DFT results

Crystal	Symmetry	Case	Method	Remark	Typical distance from S to the nearest S [Å]	Typical distance from S to the nearest Al [Å]	Typical distance from Al to the nearest Al [Å]
Al	Fm-3m	randomly placed S atoms on Al sites, 12.0 per 100 lattice sites	GGA-PBEsol	the lattice partly rebuilt itself on relaxing; a cell changed shape, which a film might not allow	3.27	2.35	2.73